Calculations on triclinic C<sub>38</sub>H<sub>38</sub>O<sub>4</sub> (P-1) with r2SCAN+rVV10 yield an effective mass of electrons of 1.60 m0.

Calculations on rhombohedral Zn<sub>3</sub>TeO<sub>6</sub> (R-3) with r2SCAN yield an effective mass of electrons of 0.28 m0.

Calculations on triclinic C<sub>13</sub>H<sub>22</sub>O<sub>5</sub> (P-1) with r2SCAN+rVV10 yield an effective mass of electrons of 28.00 m0.

Calculations on tetragonal Cu<sub>3</sub>PSe<sub>4</sub> (I-42m) with r2SCAN yield an effective mass of electrons of 0.36 m0.

Calculations on tetragonal Cs<sub>2</sub>Hg<sub>2</sub>GeBr<sub>4</sub> (I4/mmm) with r2SCAN+rVV10 yield an effective mass of electrons of 0.09 m0.

Calculations on CoRuO4 (P21/c) with r2SCAN+U yield an effective mass of electrons of 5.80 m0.

With r2SCAN+U, we obtain for monoclinic La<sub>2</sub>MgCrO<sub>6</sub> (C2/m) an effective mass of electrons of 2.40 m0.

Calculations on monoclinic CsLiCdF<sub>4</sub> (P2<sub>1</sub>/m) with r2SCAN yield an effective mass of electrons of 0.59 m0.

Calculations on orthorhombic POBr<sub>3</sub> (Pnma) with r2SCAN+rVV10 yield an effective mass of electrons of 1.30 m0.

With r2SCAN+rVV10, we obtain for monoclinic Mo<sub>3</sub>S<sub>7</sub>Cl<sub>4</sub> (P2<sub>1</sub>/c) an effective mass of electrons of 1.70 m0.

Calculations on orthorhombic KTl (Cmce) with r2SCAN yield an effective mass of electrons of 0.53 m0.

Calculations on tetragonal Ca<sub>4</sub>BiSbO (I4mm) with r2SCAN+rVV10 yield an effective mass of electrons of 0.26 m0.

With r2SCAN, we obtain for NaPtAlO4 (Imma) an effective mass of electrons of 1.30 m0.

With r2SCAN, we obtain for Ag5Zn2F12 (C2/m) an effective mass of electrons of 3.20 m0.

With r2SCAN+rVV10, we obtain for C8H10Cu2F4N4O2 (P21/c) an effective mass of electrons of 13.00 m0.

Calculations on triclinic C<sub>17</sub>H<sub>9</sub>F<sub>4</sub>N (P-1) with r2SCAN+rVV10 yield an effective mass of electrons of 16.00 m0.